Simulation summary

## (112̄0) C₂Hf₄InSb surface (space group P6̄m2, no. 187), 6.7 Å thick layer
HSE06 results
remark: doubtful: it includes the strain energy of another functional's geometry
surface formation energy: 2.05 J/m^2

## BaCu2Al (space group R-3m), (10-10) surface, 6.2 Å film
LDA results
work function Φ: 2.84 eV

## (110) SnTi₂V surface (space group P4/mmm, no. 123), 11.7 Å thick layer
mBEEF results
remark: doubtful: it includes the strain energy of another functional's geometry
surface formation energy: 1.70 J/m^2

## In₄Pd₃Pt (space group R3, no. 146), neutral interstitial Pd, 32-atom supercell
r2SCAN+SOC results
density of states within about 0.4 eV of the Fermi energy: 0.286 states/eV per atom

## (112̄0) Ir₇Rh₂ surface (space group P3̄1m, no. 162), 7.0 Å thick layer
r2SCAN results
surface formation energy: 2.96 J/m^2

## HfPd2Ag (space group P4/mmm), (110) surface, 4.8 Å film
r2SCAN+SOC results
calculated band gap: 0.00 eV

## silver ferrite, (001)-oriented film, ~10 Å thick, indexed on the ordered crystal's axes, outermost Ag replaced by Na
PBEsol results
density of states within about 0.2 eV of the Fermi energy: 0.369 states/eV per atom
spin polarisation in the vicinity of the Fermi level: -95.51 %
maximum site-projected spin moment: 2.405 μ_B

## (101) zinc silicate surface (space group I4̄2m, no. 121), 12.1 Å thick layer
BEEF-vdW results
surface formation energy: 0.68 J/m^2

## Sc2GaAl2N5 (space group Imm2), neutral Ga interstitial, 50-atom cell
HSE06 results
calculated largest eigenvalue gap in the neighborhood of the Fermi level: 1.503 eV
calculated energy gap between occupied and unoccupied states: 0.000 eV

## As₅Ga₄In₃P₂ (space group Cm, no. 8)
PBEsol results
remark: doubtful: the gap is so narrow that the bands may be inverted
orientationally averaged effective hole mass (harmonic average): 0.055 m0

## lutetium fluoride (space group Pm3̄m, no. 221)
optB88-vdW results
volume: 19.7 Å³/atom

## HfNiSi₂Ta (space group C2/m, no. 12)
HSE06 results
density of states within about 0.2 eV of the Fermi energy: 0.325 states/eV per atom